Crystal	Space group	Functional	CBM effective mass [m0]
Ag2CaPbBr6	R3, #146	LDA	0.83